crystal & space group & system & theory & remark & DOS within ~0.2 eV of EF [states/eV per atom] \\
\hline
Ta3VW4 & P4/mmm & (110) surface, 11.2 Å film & LDA & doubtful & 0.876 \\
(112̄0) NiAgCu₂In₂ surface & P3m1 & film 8.8 angstroms in thickness & PBEsol & - & 0.431 \\
(311) L12 VIr₃ surface & - & film 6.9 angstroms in thickness & LDA & - & 1.055 \\
Ca2O2Cl3 & C2/m & (010) surface, 4.0 Å film & r²SCAN & - & 0.780 \\